With DFT (PBEsol), we obtain for rhombohedral AsB2P (R3m, no. 160) (4 + 4 superlattice) a mean lattice thermal conductivity at 300 K of 296.0 W/(m K), a lattice thermal conductivity across the c axis at 300 K of 395.0 W/(m K), a lattice thermal conductivity along the c axis at 300 K of 97.99 W/(m K) and a mean lattice thermal conductivity at 300 K with a single isotope of each element of 320.8 W/(m K). With r2SCAN meta-GGA, we obtain for ZrV4W (F-43m) (at 3 GPa) a lowest optical phonon at the zone centre (negative if imaginary) of 153.8 cm⁻¹. Calculations on cubic Br6CdCs2Mg (Fm-3m, no. 225) with r2SCAN meta-GGA yield a computed smallest direct gap of 2.221 eV. Calculations on Lu3ScIn4 (I4/mmm) with PET-MAD-S 1.6 (machine-learned potential) yield a shear modulus (Hill average) of 34.03 GPa, a Young's modulus (Hill average) of 84.92 GPa, a highest zone-centre vibration of the computed cell of 181.6 cm⁻¹, an energy of mixing from ScIn and LuIn in the P4/mmm structure of 8.904 meV/atom, a Poisson's ratio (Hill average) of 0.248 and a longitudinal speed of sound in a polycrystal of 3.384 km/s. Calculations on LaAuGa2 (R-3m) with HSE06 hybrid DFT (remark: without LO-TO splitting) yield a highest zone-center phonon frequency of 180 cm⁻¹. Calculations on HfZr4Ag (P4/mmm) with HSE06 hybrid DFT yield a volume of 22.2 Å³ per atom. With MACE-MPA-0 (machine-learned potential), we obtain for V2MoCu (P4/nmm) a bulk modulus of 200 GPa. With r2SCAN meta-GGA, we obtain for rhombohedral CaCuLa2 (R-3m, no. 166) a computed band gap of 0.00 eV. With DFT (PBEsol), we obtain for cubic BiIrS (P213, no. 198) a lowest optical phonon at the zone centre (negative if imaginary) of 80.98 cm⁻¹ and a birefringence (extraordinary less ordinary index) of 0.000. Calculations on monoclinic BrI2Lu (P21/m, no. 11) (+0.75% biaxial strain in the (010) plane) with r2SCAN+D3(BJ) yield a volume of 37.3 Å³ per atom. With OFR2, we obtain for rhombohedral ordered Zr0.5Ti0.5N (R-3m, no. 166) a formation energy of -1.94 eV per atom. With HSE06 hybrid DFT, we obtain for Ti5Ni3 (P4/mmm) a computed band gap of 0.00 eV. With SCAN, we obtain for monoclinic Cl5CrNa2O (Cm, no. 8) (remark: doubtful: it includes the strain energy of another functional's geometry) a formation energy of -1.53 eV per atom. With MACE-MPA-0 (machine-learned potential), we obtain for orthorhombic C8LaY3 (Immm, no. 71) a volume of 14.9 Å³ per atom. Calculations on cubic AsCs2Rb (Fm-3m, no. 225) with AM05 (remark: without LO-TO splitting) yield a highest zone-center phonon frequency of 79 cm⁻¹. Calculations on Hg2SnSiP4 (I-4) with HSE06 hybrid DFT yield a computed smallest direct gap of 1.207 eV and a hole mass (harmonic mean over directions) of 0.225 m_e.